DFT results

Q: What does PBE give for the (100) surface of HfZrO4 [Cmmm] (13.7 Å film)?
A: The E_vac − E_VBM is 7.36 eV.